HfSi$_{2}$N$_{4}$ (#6), neutral N vacancy (V$_{\mathrm{N}}$) (site 8 of 8), 28-atom host supercell, chemical potentials taken from the elemental phases | LDA | formation energy: 5.23 eV
GaB$_{2}$As$_{3}$ (#156) | WC | density of states within about 0.4 eV of the Fermi level: 0.098 states/eV per atom